Hf₂Si₂O₅N₂ (amorphous), reaction Hf-O + H2O → Hf-OH + H-O of one molecule with one Hf-O bond, at one 2.02 Å bond picked for a low transition state, with the attacked Hf bonded to 3 O and 2 N, and the leaving O to 3 Hf at angles of 122° and 133° to the bond, with the molecule beside it, before it reacts by r2SCAN+rVV10 (remark: a learned potential made the glass; other bonds change too) -> distance from the attacked Hf to the leaving O 2.01 Å, distance from the attacked Hf to the molecule's O 2.48 Å, distance from the molecule's O to the transferred H 1.03 Å, distance from the leaving O to the transferred H 2.64 Å
HfO₂ (amorphous), reaction Hf-O + H2 → Hf-H + H-O of one molecule with one Hf-O bond, transition state for attack at the Hf of one HfO8 unit, on a typical 2.2 Å bond whose leaving O is shared by 3 Hf at 103° and 144° to it by r2SCAN+rVV10 (remark: a learned potential made the glass; other bonds change too; the attacked bond doesn't fully break; a higher saddle may lie on the way) -> distance from the attacked Hf to the leaving O 2.40 Å, distance from the attacked Hf to the molecule's attacking H 2.16 Å, distance from the molecule's attacking H to the transferred H 1.04 Å, distance from the leaving O to the transferred H 1.16 Å